Computed values

The (1 0 0) surface of NiIrTi<sub>2</sub>Si<sub>2</sub> (Pmn2<sub>1</sub>) (slab thickness = 7.4 Å) was studied in DFT (LDA), where its density of states within about 0.2 eV of the Fermi level equals 0.858 states/eV per atom.

The (10-10) surface of Sn<sub>6</sub>Cu<sub>2</sub>Au<sub>3</sub>Co (P-3m1) (slab thickness = 7.2 Å) was studied in vdW-DF-cx, where its density of states within about 0.2 eV of the Fermi level equals 0.586 states/eV per atom.

A 2D slab of TiHfSe<sub>2</sub>Te<sub>2</sub> (P2/m) (layer number N = 1) was studied in PBE+D3(BJ) (remark: doubtful: the k-mesh, or the interpolation on it, may be too coarse), where its density of states within about 0.2 eV of the Fermi level equals 0.263 states/eV per atom.

The (1 1 0) surface of Rh<sub>2</sub>WTi (P4/mmm) (slab thickness = 7.9 Å) was studied in rev-vdW-DF2, where its density of states within about 0.2 eV of the Fermi level equals 1.013 states/eV per atom.